First-principles data

formula  space group  case  method  remark  result
CsNiCl3-type cesium cadmium tribromide  -  Cd-site vacancy  r2SCAN+rVV10 with HSE06 band edges  further charges may be stable  zero-phonon line (ZPL) for electron capture at q = -1 2.25 eV; reorganization energy for electron capture by the q = -1 defect 1.46 eV; mean energy of the phonons coupled to electron capture by a center of charge -1 15 meV; lower bound on the electron–phonon coupling strength (Huang–Rhys S) for electron capture at defect charge -1 94.6; classical energy barrier to non-radiative electron capture by the defect in charge state -1 0.11 eV; emission maximum assuming radiative electron capture by a center of charge -1 0.79 eV
beta-barium fluorozirconate  -  Zr self-interstitial  r2SCAN with HSE06 band edges  further charges may be stable  E(+1/0) - E_VBM 7.50 eV; E_CBM - E(+1/0) 1.22 eV
HgCd₃Te₄  I-42m  Te antisite on the Cd site, Wyckoff site 2b, x = 0, y = 0, z = 0.5  hybrid DFT (HSE06)  -  E(+2/+1) - E_VBM 0.26 eV; E_CBM - E(+2/+1) 0.89 eV; E(+1/0) - E_VBM 0.41 eV; E_CBM - E(+1/0) 0.73 eV
Ge(SO3)2  P21/c  interstitial Cu  r2SCAN with HSE06 band edges  -  number of unpaired electrons in the +2 charge state 1; number of unpaired electrons in the +1 charge state 0.00; number of unpaired electrons in the -1 charge state 0.00
CrB-type YGe  -  isolated Sc solute atom  DFT (r2SCAN)  it replaces Y  solution energy E_sol at solute saturation 0.20 eV; ΔV -6.9 Å³ per solute atom
SrLaMgTaO6  Pc  Zr on La's site, in the growth that favours it most  r2SCAN with HSE06 band edges  -  ΔH_f (E_F = E_VBM + E_g/2) 0.42 eV
CdI2-type zirconium(IV) selenide  -  H interstitial, growth conditions giving the lowest defect formation energy  r2SCAN+rVV10 with HSE06 band edges  -  charge-state +1 formation energy (E_F at the VB maximum) 0.80 eV; charge-state -1 formation energy (E_F at the VB maximum) 2.33 eV
TlLaGeSe4  Pbca  Tl vacancy  hybrid DFT (HSE06)  further charges may be stable  E(0/−1) - E_VBM 0.06 eV; E_CBM - E(0/−1) 1.93 eV